Computed values

PdNi2AgIn6 in Pm by SevenNet-0 (machine-learned potential) => volume per atom 20.0 A^3/atom